[r²SCAN] Zr3Ru2IrGa3 [P-62m, no. 189]: electrons per atom (filled shells, Ga 4s) = 1.1, band centre from the Fermi level (filled shells, Ga 4s) = -6.95 eV, electrons per atom (filled shells, Ga 4p) = 2.2, band centre from the Fermi level (filled shells, Ga 4p) = -3.03 eV